Relaxed structures from a DFT study of Hf on Si's site next to interstitial Cu in SiO2 (P3221)

They can include metastable forms and reference structures, such as a clean host or a free molecule. Learned potentials proposed many of the starting structures, and made any amorphous part.

A periodic cell (CuHfO96Si47, charge +2, net moment 1 μB), relaxed in HSE06:
145
Lattice="-12.4556 4.3147 0 -2.4911 -12.9442 0 7.4733 4.3147 10.9336" pbc="T T T"
Si -8.64 2.232 0.024
Si -13.692 -6.348 0.056
Si -11.236 -1.961 0.182
O -2.271 -6.381 0.454
O -12.229 2.604 0.59
O -4.761 -10.446 0.668
O -12.259 -6.064 0.743
O -7.267 -6.142 0.726
O -4.742 -1.786 0.767
O -7.276 2.491 0.82
O -9.77 -6.906 1.043
O -7.302 -2.38 1.012
O -4.77 -6.86 1.1
O -9.907 -1.558 1.11
O -9.75 1.694 1.124
O -4.758 1.79 1.05
O -2.285 -11.141 1.186
O -2.204 -2.479 1.208
O -12.294 -2.493 1.273
Si -1.395 -6.802 1.724
Si -11.182 2.182 1.702
Si -3.748 -10.932 1.826
Si -11.154 -6.591 1.79
Si -6.18 -6.579 1.829
Si -8.624 -2.275 1.86
Si -3.664 -2.241 1.883
Si -6.119 2.051 1.851
O -1.801 -8.191 2.409
O 0.752 -3.538 2.434
O -11.66 -7.938 2.507
O -9.054 -3.639 2.544
O -4.094 -3.649 2.531
O -1.746 0.621 2.481
O -6.64 -7.923 2.583
O -6.557 0.659 2.584
O -1.587 -5.654 2.854
O -10.912 -5.465 2.919
O -6.034 -5.38 2.903
O 1.422 -1.077 2.884
Cu -10.169 -0.221 2.895
O -3.703 -9.842 3.019
O -8.475 -1.093 3.049
O -3.568 -1.129 3.049
O -5.968 3.174 2.985
Si -2.7 -8.751 3.64
Si -5.061 -4.329 3.631
Si -10.082 4.32 3.631
Si -7.571 -8.624 3.693
Si -9.982 -4.399 3.653
Hf -0.559 -4.344 3.735
Si -2.672 0.061 3.677
Si -7.418 0.014 3.757
O -3.554 -7.578 4.34
O -5.941 -3.171 4.333
O -8.523 1.045 4.349
O -3.629 1.203 4.284
O -8.564 -7.553 4.369
O -10.95 -3.322 4.358
O 1.419 1.044 4.383
O 1.106 -5.114 4.537
O -1.541 -3.01 4.635
O -1.72 -9.387 4.749
O -9.124 3.57 4.689
O -4.17 -5.054 4.756
O -9.02 -5.028 4.769
O -6.577 -0.711 4.884
O -1.748 -0.454 4.907
O -4.171 3.686 4.862
Si 1.449 -6.458 5.443
Si -3.658 -6.413 5.446
Si -8.616 -6.41 5.503
Si -6.066 -2.112 5.537
Si 1.279 2.217 5.483
Si -8.654 2.256 5.472
Si -3.693 2.284 5.488
Si -1.314 -1.791 5.68
O -2.17 -6.075 6.03
O -9.584 -1.884 6.118
O 0.246 -1.753 6.09
O 2.718 2.504 6.147
O -7.179 -6.216 6.2
O -7.234 2.482 6.175
O -2.258 2.506 6.183
O -4.673 -1.811 6.272
O 0.287 -6.712 6.512
O 2.698 -2.518 6.54
O -4.653 -6.848 6.639
O -7.136 -2.652 6.608
O -4.749 1.764 6.598
O 0.228 1.758 6.618
O -7.229 6.143 6.608
O -2.178 -2.135 6.985
Si -1.159 -6.531 7.22
Si 1.277 -2.225 7.25
Si -6.091 -6.576 7.335
Si -8.567 -2.372 7.284
Si -6.158 2.057 7.316
Si -1.197 2.063 7.311
Si 3.78 2.056 7.275
Si -3.695 -2.096 7.526
O -1.665 -7.899 7.893
O 0.781 -3.605 7.91
O -9.137 -3.713 7.959
O 3.308 0.681 7.969
O -6.672 0.727 8.061
O -1.725 0.739 8.062
O -4.076 -3.501 8.204
O -4.066 5.056 8.152
O 3.999 -5.517 8.369
O -1.066 -5.394 8.351
O -5.965 -5.34 8.363
O 1.396 -1.075 8.366
O -5.982 3.25 8.39
O -1.021 3.24 8.406
O 3.858 3.216 8.395
O -3.747 -0.897 8.609
Si 2.319 -8.627 9.076
Si -0.121 -4.292 9.061
Si -7.636 -0.036 9.108
Si 2.37 -0.009 9.083
Si -0.05 4.344 9.055
Si -5.092 -4.274 9.19
Si -2.619 0.083 9.228
Si -5.108 4.355 9.163
O 1.407 -7.469 9.715
O 3.717 -3.333 9.704
O -1.053 -3.195 9.767
O 1.476 1.101 9.838
O -6.109 5.442 9.818
O -0.972 5.424 9.827
O -6.077 -3.214 9.893
O -3.376 1.243 10.054
O 0.944 3.665 10.136
O 0.811 -4.978 10.184
O 3.29 -0.762 10.169
O -4.226 -5.039 10.328
O -6.729 -0.677 10.28
O -1.66 -0.688 10.261
O 5.682 3.646 10.254
O -4.266 3.687 10.388
Si 3.695 -2.173 10.822
Si 1.294 -6.35 10.874
Si -1.196 -2.082 10.917
Si 1.361 2.308 10.886
Si 6.225 2.298 10.915

A periodic cell (CuHfO96Si47, charge +1), relaxed in HSE06:
145
Lattice="-12.4556 4.3147 0 -2.4911 -12.9442 0 7.4733 4.3147 10.9336" pbc="T T T"
Si -13.664 -6.368 0.022
Si -6.127 -2.063 0.013
Si -8.615 2.267 0.001
Si -11.189 -2 0.108
O -2.247 -6.426 0.435
O -4.715 -10.416 0.638
O -12.183 2.607 0.601
O -12.241 -6.071 0.718
O -7.264 -6.117 0.703
O -4.709 -1.801 0.74
O -7.196 2.52 0.712
O -9.772 -1.717 0.836
O -2.26 -11.165 1.15
O -9.756 -6.88 1.072
O -4.77 -6.881 1.064
O -7.228 -2.472 1.13
O -4.7 1.83 1.067
O -9.687 1.853 1.137
O -12.243 -2.495 1.234
O -2.173 -2.474 1.208
Si -1.337 -6.808 1.7
Si -11.143 2.163 1.735
Si -3.715 -10.926 1.799
Si -11.154 -6.566 1.801
Si -6.171 -6.573 1.798
Si -6.099 2.09 1.807
Si -8.636 -2.234 1.851
Si -3.637 -2.237 1.87
O -1.74 -8.201 2.397
O 0.788 -3.531 2.425
O -11.667 -7.908 2.525
O -4.065 -3.642 2.526
O -1.745 0.642 2.458
O -6.543 0.712 2.539
O -6.644 -7.911 2.553
O -9.104 -3.563 2.609
O -1.558 -5.666 2.816
O -10.947 -5.42 2.913
O -5.989 -5.393 2.883
O 1.405 -1.059 2.911
O -5.993 3.221 2.944
O -3.654 -9.838 2.991
O -3.562 -1.108 3.024
O -8.468 -1.035 2.967
Si -2.659 -8.741 3.619
Si -5.026 -4.338 3.618
Si -10.09 4.329 3.639
Si -7.588 -8.593 3.665
Si -10.048 -4.334 3.671
Hf -0.514 -4.325 3.665
Cu -10.189 0.014 3.669
Si -7.424 0.013 3.667
Si -2.67 0.081 3.656
O -3.535 -7.576 4.306
O -8.568 -7.505 4.334
O -5.933 -3.208 4.32
O -3.628 1.228 4.26
O -11.055 -3.291 4.381
O -8.462 1.063 4.379
O 1.422 1.054 4.411
O -1.523 -2.963 4.523
O -4.124 -5.06 4.742
O -9.117 3.587 4.694
O -1.712 -9.378 4.757
O -9.109 -4.996 4.798
O -6.56 -0.713 4.788
O -4.196 3.703 4.835
O 0.808 -5.123 4.885
O -1.751 -0.424 4.893
Si -3.65 -6.433 5.436
Si -8.656 -6.382 5.488
Si -6.084 -2.101 5.473
Si 1.267 2.228 5.504
Si -8.646 2.277 5.481
Si -3.71 2.304 5.466
Si 1.318 -6.516 5.56
Si -1.312 -1.795 5.613
O -2.187 -6.158 6.093
O 0.234 -1.739 6.078
O -7.22 -6.179 6.187
O -9.675 -1.926 6.157
O -4.694 -1.789 6.211
O -7.25 2.533 6.214
O -2.282 2.522 6.178
O 2.695 2.519 6.189
O -7.174 -2.622 6.537
O 2.681 -2.524 6.518
O -4.703 -6.865 6.582
O -4.767 1.782 6.572
O 0.198 1.776 6.627
O -7.253 6.116 6.591
O 0.261 -6.947 6.684
O -2.195 -2.183 6.897
Si 1.259 -2.23 7.233
Si -6.126 -6.587 7.301
Si -1.196 -6.615 7.298
Si -8.588 -2.384 7.263
Si -1.238 2.043 7.312
Si -6.163 2.064 7.322
Si 3.775 2.054 7.291
Si -3.708 -2.139 7.437
O 0.747 -3.601 7.901
O -1.743 -7.954 7.985
O -9.094 -3.734 7.971
O -6.669 0.709 8.028
O -1.768 0.691 8.013
O 3.293 0.681 7.981
O -4.119 -3.559 8.06
O -4.105 5.029 8.086
O 4 -5.529 8.347
O -5.983 -5.383 8.365
O -1.078 -5.424 8.377
O 1.399 -1.089 8.36
O -5.994 3.231 8.418
O 3.894 3.203 8.416
O -1.091 3.179 8.452
O -3.752 -0.99 8.567
Si 2.356 -8.637 9.091
Si -5.075 -4.298 9.128
Si -0.137 -4.3 9.059
Si -7.624 -0.055 9.081
Si 2.367 -0.027 9.092
Si -0.131 4.278 9.131
Si -2.676 0.046 9.183
Si -5.096 4.343 9.159
O 1.444 -7.474 9.726
O 3.732 -3.351 9.68
O -1.062 -3.201 9.78
O -6.074 5.444 9.825
O -6.034 -3.225 9.852
O 1.469 1.06 9.871
O -3.534 1.187 9.92
O -1.042 5.38 9.871
O -4.128 -5.014 10.219
O 0.831 -4.973 10.161
O 3.313 -0.785 10.153
O -6.714 -0.702 10.247
O -1.707 -0.687 10.244
O 0.862 3.596 10.207
O 5.723 3.645 10.267
O -4.225 3.673 10.346
Si 3.72 -2.197 10.805
Si 1.331 -6.334 10.863
Si -1.207 -2.066 10.914
Si 6.279 2.298 10.931

A periodic cell (CuHfO96Si47, charge +2, net moment 1 μB), relaxed in DD-r2SCAN (41.7% exact exchange):
145
Lattice="-12.2604 4.2471 0 -2.4521 -12.7414 0 7.3562 4.2471 10.7833" pbc="T T T"
Si -13.452 -6.217 0.05
Si -8.525 2.198 0.051
Si -11.047 -1.899 0.171
O -2.194 -6.269 0.38
O -4.634 -10.271 0.614
O -12.009 2.546 0.553
O -12.012 -5.953 0.698
O -7.086 -6.039 0.669
O -4.626 -1.734 0.698
O -7.138 2.417 0.79
O -7.148 -2.345 0.994
O -9.555 -6.793 1.058
O -4.633 -6.753 1.116
O -9.724 -1.52 1.083
O -4.633 1.775 1.061
O -2.198 -10.967 1.191
O -2.144 -2.46 1.197
O -9.587 1.639 1.168
O -12.073 -2.457 1.261
Si -1.368 -6.705 1.664
Si -11.033 2.112 1.706
Si -3.666 -10.775 1.788
Si -10.955 -6.511 1.76
Si -6.057 -6.505 1.799
Si -8.469 -2.259 1.825
Si -3.603 -2.214 1.835
Si -6.004 1.989 1.83
O -1.793 -8.087 2.322
O -11.495 -7.863 2.412
O -4.079 -3.611 2.441
O 0.697 -3.517 2.429
O -1.727 0.582 2.405
O -6.55 -7.854 2.492
O -8.924 -3.625 2.461
O -6.431 0.594 2.532
O -1.602 -5.586 2.791
O -10.748 -5.435 2.926
O -5.955 -5.351 2.909
O 1.355 -1.083 2.877
Cu -10.006 -0.222 2.888
O -3.651 -9.718 2.996
O -8.328 -1.124 3.036
O -3.529 -1.132 3.014
O -5.903 3.087 2.979
Si -2.666 -8.606 3.573
Si -7.471 -8.492 3.633
Si -9.831 -4.336 3.599
Si -5.005 -4.259 3.573
Si -2.647 0.067 3.609
Si -9.944 4.253 3.564
Hf -0.61 -4.312 3.746
Si -7.292 -0.009 3.71
O -3.51 -7.423 4.241
O -5.876 -3.097 4.249
O -8.4 1.036 4.244
O -3.591 1.224 4.175
O -8.433 -7.388 4.266
O -10.785 -3.24 4.262
O 1.398 1.08 4.282
O 1.093 -5.011 4.525
O -1.579 -2.909 4.53
O -8.989 3.54 4.631
O -1.685 -9.183 4.696
O -8.872 -4.901 4.735
O -4.086 -4.921 4.7
O -4.121 3.664 4.819
O -6.474 -0.673 4.874
O -1.737 -0.392 4.857
Si -3.557 -6.276 5.348
Si 1.46 -6.354 5.38
Si -8.441 -6.283 5.422
Si -8.495 2.228 5.373
Si 1.295 2.223 5.395
Si -3.613 2.266 5.398
Si -5.941 -2.074 5.474
Si -1.284 -1.733 5.584
O -2.038 -5.945 5.854
O 0.28 -1.738 5.935
O -9.363 -1.88 6.003
O -7.065 2.431 6.033
O -2.169 2.472 6.045
O 2.743 2.485 6.02
O -6.989 -6.115 6.065
O -4.529 -1.809 6.155
O 0.348 -6.638 6.48
O 2.702 -2.482 6.462
O -4.617 1.724 6.527
O 0.286 1.756 6.548
O -7.046 6.051 6.55
O -4.491 -6.709 6.575
O -6.953 -2.626 6.575
O -2.081 -2.101 6.912
Si -1.116 -6.436 7.103
Si 1.269 -2.207 7.118
Si -5.949 -6.487 7.224
Si -8.401 -2.373 7.195
Si -6.039 1.999 7.199
Si -1.154 2.019 7.194
Si 3.755 2.005 7.166
Si -3.595 -2.093 7.426
O -1.703 -7.778 7.724
O 0.751 -3.58 7.745
O -9.001 -3.707 7.822
O 3.251 0.624 7.795
O -6.584 0.676 7.904
O -1.696 0.693 7.903
O -3.992 4.938 7.989
O -3.984 -3.493 8.081
O -1.074 -5.327 8.245
O 1.342 -1.08 8.244
O 3.919 -5.479 8.296
O -5.874 -5.288 8.28
O 3.785 3.118 8.318
O -5.896 3.169 8.283
O -1.034 3.162 8.313
O -3.684 -0.916 8.51
Si -0.138 -4.213 8.919
Si 2.308 -0.002 8.925
Si -0.094 4.297 8.917
Si 2.264 -8.496 8.955
Si -7.537 -0.037 8.977
Si -5.037 4.294 9.016
Si -5.016 -4.208 9.076
Si -2.582 0.095 9.09
O 1.367 -7.316 9.542
O 3.633 -3.248 9.528
O -1.049 -3.095 9.588
O 1.44 1.145 9.623
O -6.027 5.403 9.618
O -5.986 -3.111 9.712
O -1.017 5.374 9.663
O -3.333 1.28 9.855
O 3.201 -0.714 10.042
O 0.908 3.673 10.004
O 0.784 -4.859 10.056
O -6.634 -0.618 10.167
O -1.637 -0.623 10.155
O 5.575 3.63 10.154
O -4.197 -4.932 10.256
O -4.218 3.68 10.268
Si 1.294 -6.224 10.712
Si 3.648 -2.114 10.655
Si 1.352 2.311 10.703
Si -1.148 -2.017 10.76
Si 6.134 2.274 10.754

A periodic cell (CuHfO96Si47, charge +1), relaxed in DD-r2SCAN (41.7% exact exchange):
145
Lattice="-12.2604 4.2471 0 -2.4521 -12.7414 0 7.3562 4.2471 10.7833" pbc="T T T"
Si -13.425 -6.243 0.017
Si -8.467 2.25 0.014
Si -10.991 -1.938 0.113
O -2.161 -6.319 0.386
O -4.577 -10.249 0.587
O -7.082 -6.021 0.647
O -11.942 2.566 0.558
O -11.992 -5.967 0.67
O -4.58 -1.766 0.686
O -7.035 2.473 0.677
O -9.566 -1.677 0.803
O -9.54 -6.761 1.1
O -4.629 -6.782 1.086
O -7.059 -2.45 1.129
O -4.562 1.822 1.089
O -2.166 -10.999 1.161
O -2.088 -2.432 1.227
O -9.492 1.798 1.164
O -12.01 -2.44 1.252
Si -1.301 -6.72 1.666
Si -10.957 2.096 1.714
Si -3.627 -10.775 1.767
Si -10.957 -6.482 1.776
Si -6.045 -6.495 1.77
Si -8.468 -2.224 1.824
Si -3.561 -2.207 1.842
Si -5.974 2.037 1.787
O -1.717 -8.111 2.328
O -11.5 -7.828 2.439
O 0.748 -3.519 2.365
O -1.722 0.599 2.392
O -6.554 -7.832 2.475
O -8.972 -3.557 2.525
O -4.013 -3.606 2.462
O -6.418 0.65 2.468
O -1.579 -5.617 2.789
O -10.799 -5.378 2.921
O -5.905 -5.348 2.877
O 1.368 -1.09 2.904
O -5.922 3.134 2.946
O -3.6 -9.72 2.972
O -8.31 -1.071 2.967
O -3.527 -1.103 3.004
Si -2.625 -8.604 3.563
Si -7.486 -8.455 3.613
Si -9.908 -4.264 3.618
Si -4.961 -4.268 3.569
Hf -0.558 -4.259 3.62
Cu -10.012 0.012 3.61
Si -7.289 0.007 3.619
Si -2.641 0.091 3.602
Si -9.949 4.259 3.58
O -3.497 -7.43 4.209
O -8.44 -7.338 4.238
O -5.859 -3.125 4.233
O -3.579 1.254 4.168
O -10.891 -3.186 4.278
O -8.31 1.084 4.274
O 1.384 1.078 4.305
O -1.544 -2.87 4.441
O -1.688 -9.185 4.721
O -4.061 -4.943 4.705
O -8.982 3.572 4.658
O 0.777 -4.998 4.848
O -8.981 -4.869 4.77
O -6.442 -0.66 4.772
O -4.144 3.688 4.801
O -1.735 -0.369 4.852
Si -8.492 -6.251 5.412
Si -3.567 -6.316 5.354
Si -5.959 -2.052 5.408
Si 1.272 2.217 5.423
Si -8.48 2.26 5.396
Si -3.627 2.296 5.39
Si 1.315 -6.382 5.478
Si -1.276 -1.737 5.536
O 0.274 -1.711 5.946
O -2.092 -6.057 5.962
O -9.474 -1.883 6.033
O -7.045 -6.064 6.062
O -4.554 -1.78 6.101
O -7.081 2.502 6.098
O -2.191 2.501 6.058
O 2.712 2.478 6.063
O 2.686 -2.497 6.44
O -4.57 -6.761 6.521
O -7.008 -2.578 6.492
O -4.634 1.754 6.515
O -7.075 6.022 6.538
O 0.311 -6.842 6.621
O 0.247 1.753 6.565
O -2.099 -2.143 6.839
Si 1.257 -2.218 7.115
Si -6.003 -6.502 7.197
Si -1.154 -6.53 7.189
Si -8.439 -2.366 7.162
Si -6.042 2.007 7.221
Si -1.198 2 7.209
Si 3.744 1.996 7.187
Si -3.612 -2.132 7.344
O 0.718 -3.579 7.748
O -1.729 -7.866 7.83
O -8.978 -3.715 7.82
O 3.243 0.619 7.822
O -4.034 -3.549 7.933
O -6.577 0.649 7.87
O -1.756 0.656 7.871
O -4.061 4.913 7.93
O 3.911 -5.484 8.277
O -1.077 -5.373 8.289
O -5.889 -5.338 8.288
O 1.363 -1.108 8.26
O -5.913 3.135 8.345
O 3.815 3.106 8.338
O -1.088 3.101 8.37
O -3.697 -1.009 8.479
Si -0.15 -4.231 8.927
Si 2.299 -8.506 8.965
Si -5.001 -4.23 9.011
Si -7.523 -0.057 8.953
Si 2.316 -0.026 8.953
Si -0.146 4.223 9.002
Si -5.031 4.274 9.032
Si -2.646 0.052 9.059
O 3.662 -3.257 9.509
O 1.405 -7.329 9.565
O -1.063 -3.119 9.616
O -5.95 -3.126 9.669
O 1.438 1.098 9.671
O -1.045 5.349 9.69
O -5.996 5.39 9.661
O -3.494 1.205 9.76
O 0.818 -4.855 10.04
O 3.24 -0.733 10.049
O -4.088 -4.89 10.148
O -6.622 -0.649 10.138
O -1.68 -0.634 10.135
O 0.834 3.593 10.102
O 5.628 3.625 10.154
O -4.158 3.662 10.232
Si 1.34 -6.209 10.708
Si 3.685 -2.14 10.653
Si -1.159 -2.009 10.763
Si 1.35 2.243 10.781
Si 6.201 2.283 10.781

A periodic cell (CuHfO96Si47, charge +2, net moment 1 μB), relaxed in r2SCAN:
145
Lattice="-12.2978 4.2601 0 -2.4596 -12.7802 0 7.3787 4.2601 10.8319" pbc="T T T"
Si -13.485 -6.231 0.043
Si -8.532 2.233 0.031
Si -11.079 -1.897 0.159
O -2.173 -6.264 0.371
O -12.022 2.577 0.548
O -4.619 -10.289 0.595
O -7.077 -6.045 0.645
O -12.02 -5.972 0.675
O -4.603 -1.727 0.674
O -7.116 2.449 0.746
O -7.127 -2.38 1.041
O -9.714 -1.521 1.042
O -9.551 -6.817 1.107
O -4.617 -6.782 1.148
O -4.611 1.757 1.095
O -2.178 -11.019 1.208
O -2.122 -2.484 1.23
O -9.584 1.662 1.171
O -12.083 -2.46 1.291
Si -1.362 -6.722 1.676
Si -11.046 2.112 1.711
Si -3.666 -10.815 1.793
Si -10.988 -6.547 1.775
Si -6.07 -6.538 1.806
Si -8.487 -2.29 1.835
Si -3.607 -2.231 1.846
Si -6.017 1.981 1.83
O -1.789 -8.126 2.323
O -11.54 -7.924 2.402
O -8.969 -3.677 2.443
O -4.11 -3.644 2.431
O 0.69 -3.567 2.385
O -1.736 0.564 2.398
O -6.578 -7.914 2.472
O -6.478 0.564 2.502
O -1.623 -5.605 2.823
O -6 -5.392 2.949
O 1.342 -1.125 2.932
Cu -10.072 -0.285 2.884
O -3.669 -9.759 3.023
O -10.831 -5.47 2.971
O -3.56 -1.147 3.047
O -5.947 3.07 3.012
O -8.379 -1.164 3.082
Si -2.68 -8.625 3.591
Si -7.507 -8.524 3.643
Si -9.89 -4.352 3.616
Si -5.04 -4.273 3.592
Si -2.661 0.068 3.626
Si -9.989 4.263 3.589
Si -7.337 -0.003 3.722
Hf -0.602 -4.319 3.753
O -3.548 -7.426 4.238
O -5.933 -3.094 4.249
O -3.618 1.237 4.188
O -8.48 -7.395 4.256
O -10.844 -3.215 4.252
O -8.435 1.067 4.255
O 1.371 1.107 4.271
O -1.592 -2.906 4.517
O 1.1 -4.978 4.591
O -1.692 -9.175 4.744
O -4.107 -4.904 4.748
O -9.025 3.592 4.695
O -8.924 -4.892 4.778
O -6.496 -0.645 4.904
O -1.731 -0.372 4.888
O -4.138 3.698 4.855
Si 1.477 -6.362 5.413
Si -8.466 -6.296 5.441
Si -3.567 -6.284 5.373
Si 1.305 2.243 5.419
Si -8.517 2.252 5.41
Si -3.618 2.285 5.428
Si -5.955 -2.064 5.491
Si -1.273 -1.737 5.599
O -2.027 -5.96 5.871
O 0.309 -1.744 5.941
O -9.358 -1.889 6.016
O -7.061 2.464 6.049
O 2.78 2.498 6.022
O -6.99 -6.116 6.062
O -4.509 -1.796 6.135
O -2.149 2.498 6.057
O 0.375 -6.664 6.538
O 2.738 -2.501 6.529
O -4.487 -6.74 6.622
O -6.938 -2.627 6.638
O -4.603 1.729 6.588
O 0.313 1.753 6.599
O -7.041 6.046 6.6
O -2.06 -2.135 6.943
Si -1.115 -6.468 7.141
Si -5.97 -6.519 7.25
Si -8.413 -2.39 7.239
Si 1.277 -2.227 7.159
Si -6.054 1.998 7.237
Si -1.15 2.017 7.229
Si 3.773 1.997 7.197
Si -3.598 -2.117 7.433
O -1.696 -7.84 7.742
O -9.015 -3.75 7.848
O 0.744 -3.618 7.772
O 3.254 0.599 7.812
O -6.61 0.644 7.91
O -1.702 0.668 7.92
O -4.02 4.915 7.985
O -4.01 -3.54 8.057
O -1.105 -5.364 8.312
O -5.925 -5.333 8.344
O 1.317 -1.098 8.309
O 3.899 -5.51 8.365
O 3.782 3.112 8.371
O -5.95 3.156 8.36
O -1.055 3.153 8.38
O -3.707 -0.949 8.549
Si 2.265 -8.523 8.998
Si -0.158 -4.228 8.97
Si -7.57 -0.036 9.019
Si 2.299 0 8.969
Si -0.102 4.311 8.96
Si -5.043 -4.22 9.099
Si -2.605 0.087 9.124
Si -5.067 4.308 9.055
O 1.356 -7.32 9.561
O 3.634 -3.233 9.559
O -1.086 -3.091 9.622
O 1.417 1.172 9.644
O -6.059 5.442 9.645
O -6.023 -3.102 9.718
O -1.04 5.422 9.667
O -3.389 1.291 9.86
O 0.774 -4.85 10.134
O 3.204 -0.682 10.117
O 0.896 3.715 10.09
O -6.653 -0.594 10.231
O -1.654 -0.598 10.23
O 5.582 3.667 10.233
O -4.194 -4.9 10.304
O -4.228 3.723 10.327
Si 3.668 -2.103 10.711
Si 1.305 -6.237 10.764
Si -1.148 -2.013 10.818
Si 1.365 2.328 10.758
Si 6.159 2.293 10.813

A periodic cell (CuHfO96Si47, charge +1), relaxed in r2SCAN:
145
Lattice="-12.2978 4.2601 0 -2.4596 -12.7802 0 7.3787 4.2601 10.8319" pbc="T T T"
Si -13.457 -6.253 0.012
Si -6.022 -1.995 0.006
Si -1.155 -1.968 -0.001
Si -11.026 -1.946 0.093
O -2.141 -6.299 0.389
O -11.954 2.582 0.535
O -4.565 -10.27 0.577
O -11.999 -5.981 0.649
O -7.075 -6.025 0.628
O -7.01 2.503 0.636
O -4.567 -1.76 0.668
O -9.568 -1.686 0.751
O -9.537 -6.781 1.147
O -4.613 -6.805 1.123
O -4.545 1.801 1.129
O -2.145 -11.045 1.181
O -7.054 -2.465 1.17
O -9.477 1.833 1.176
O -12.019 -2.462 1.27
O -2.07 -2.463 1.253
Si -1.288 -6.736 1.683
Si -10.969 2.102 1.707
Si -3.626 -10.815 1.778
Si -10.988 -6.513 1.792
Si -6.059 -6.525 1.782
Si -8.502 -2.247 1.821
Si -5.988 2.032 1.792
Si -3.566 -2.228 1.852
O -1.721 -8.148 2.327
O -11.513 0.69 2.316
O -11.541 -7.885 2.43
O -6.47 0.627 2.449
O -1.721 0.578 2.389
O -6.582 -7.89 2.458
O -9.02 -3.601 2.504
O -4.045 -3.643 2.456
O -1.565 -5.639 2.834
O -5.954 -5.387 2.925
O 1.343 -1.114 2.935
O -3.62 -9.761 3.005
O -10.878 -5.411 2.967
O -8.389 -1.089 2.991
O -3.552 -1.122 3.034
O -5.969 3.122 2.98
Si -2.641 -8.62 3.583
Si -7.523 -8.486 3.626
Si -9.962 -4.277 3.635
Si -4.998 -4.28 3.594
Hf -0.514 -4.268 3.629
Cu -10.096 0.005 3.618
Si -7.348 0.005 3.628
Si -2.65 0.087 3.619
Si -10.001 4.272 3.596
O -3.533 -7.43 4.209
O -8.486 -7.346 4.236
O -5.915 -3.118 4.238
O -3.603 1.265 4.177
O -10.946 -3.167 4.28
O -8.393 1.095 4.267
O 1.356 1.107 4.294
O -1.53 -2.868 4.42
O -9.032 3.61 4.71
O -1.694 -9.174 4.768
O -9.022 -4.86 4.81
O -4.083 -4.925 4.758
O -6.49 -0.635 4.808
O -4.16 3.718 4.838
O 0.805 -4.97 4.923
O -1.73 -0.355 4.887
Si -8.514 -6.261 5.434
Si -3.574 -6.322 5.383
Si -5.976 -2.04 5.433
Si 1.282 2.239 5.445
Si -8.517 2.271 5.422
Si -3.63 2.309 5.417
Si 1.341 -6.391 5.516
Si -1.261 -1.746 5.549
O -2.077 -6.07 5.98
O 0.304 -1.711 5.963
O -7.043 -6.063 6.063
O -9.461 -1.895 6.05
O -4.535 -1.754 6.082
O -7.077 2.503 6.08
O -2.171 2.524 6.07
O 2.751 2.492 6.062
O 2.722 -2.517 6.514
O -4.563 -6.793 6.574
O -6.986 -2.581 6.569
O -4.621 1.749 6.569
O 0.277 1.753 6.616
O -7.069 6.024 6.59
O 0.342 -6.867 6.677
O -2.081 -2.191 6.862
Si -1.149 -6.562 7.227
Si -6.022 -6.534 7.227
Si -8.447 -2.383 7.216
Si 1.265 -2.236 7.165
Si -6.062 1.998 7.243
Si -1.192 2 7.245
Si 3.762 1.992 7.219
Si -3.616 -2.156 7.348
O -1.724 -7.926 7.846
O 0.715 -3.618 7.782
O 3.244 0.597 7.839
O -8.992 -3.756 7.855
O -4.073 -3.592 7.904
O -6.606 0.619 7.875
O -1.757 0.631 7.887
O -4.091 4.892 7.928
O 1.34 -1.126 8.333
O 3.891 -5.513 8.356
O -5.936 -5.383 8.357
O -1.104 -5.41 8.358
O -5.977 3.128 8.392
O -1.109 3.096 8.435
O 3.807 3.103 8.393
O -3.711 -1.046 8.517
Si 2.298 -8.534 9.013
Si -5.029 -4.239 9.035
Si -0.168 -4.247 8.984
Si -7.555 -0.052 9
Si 2.308 -0.019 9.001
Si -0.154 4.24 9.044
Si -2.664 0.044 9.092
Si -5.07 4.281 9.06
O 3.669 -3.235 9.548
O 1.39 -7.336 9.593
O -5.988 -3.117 9.681
O -1.099 -3.116 9.652
O 1.412 1.128 9.695
O -6.039 5.421 9.679
O -1.066 5.398 9.697
O -3.546 1.211 9.762
O 0.809 -4.848 10.126
O 3.245 -0.695 10.129
O -4.08 -4.853 10.19
O -6.635 -0.62 10.203
O -1.693 -0.609 10.207
O 0.826 3.64 10.185
O 5.633 3.657 10.233
O -4.183 3.689 10.279
Si 3.708 -2.12 10.716
Si 1.349 -6.224 10.768
Si -1.158 -2.003 10.821
Si -1.09 6.549 10.825
